Computed values

At the DFT-HSE06 level, TiRu6Al5 (No. 12) shows a DOS within ~0.4 eV of EF of 0.552 states/eV per atom.
At the WC level, neutral interstitial Ca (Ca_i) in CaPt3Cu2 (No. 191) (36-atom simulation cell) shows a DOS within ~0.4 eV of EF of 0.536 states/eV per atom.
At the DFT-r2SCAN level, Hf2GaC (No. 166) shows a DOS within ~0.4 eV of EF of 0.280 states/eV per atom.
At the DFT-PBEsol level, a substitutional Mo impurity at the Ti site (Mo_Ti) in Ti2GaC MAX phase (No. 194) (on 1 of 16 sublattice sites) shows a DOS within ~0.4 eV of EF of 0.379 states/eV per atom.
At the DFT (LDA) level, Pt2ZnSi (No. 11) shows a DOS within ~0.4 eV of EF of 0.311 states/eV per atom.
At the DFT-r2SCAN level, Si substituting for As in MgPd7As2Te2 (I4/mmm) (1 in 4) shows a DOS within ~0.4 eV of EF of 0.397 states/eV per atom.
At the DFT (LDA) level, a substitutional Cd impurity at the Mg site (Cd_Mg) (next to 9 Mg and 3 Zr) in Mg3Zr2 (No. 166) (8.33% Cd substitution) shows a DOS within ~0.4 eV of EF of 0.770 states/eV per atom.
According to DFT-r2SCAN, MgPt2Ni (No. 123) has a DOS within ~0.4 eV of EF of 0.628 states/eV per atom, a spin polarization ratio near the Fermi energy of -42.20 % and a maximum site-projected spin moment of 0.890 μ_B.
According to DFT (LDA), a substitutional Hf impurity at the Sb site (Hf_Sb) in permingeatite (Cu3SbSe4) (on 1 of 4 sublattice sites) has a DOS within ~0.4 eV of EF of 0.421 states/eV per atom.
At the r2SCAN+SOC level, a neutral Pt vacancy in MgPt2Si2 (C2/m) (30-atom cell) shows a DOS within ~0.4 eV of EF of 0.278 states/eV per atom.
According to DFT-PBEsol, a neutral Pd vacancy (site 4 of 4) in TaPd9Zn2 (P4/mmm) (48-atom cell) has a DOS within ~0.4 eV of EF of 0.702 states/eV per atom.
According to HSEsol, Ti3Co (No. 63) has a DOS within ~0.4 eV of EF of 0.830 states/eV per atom.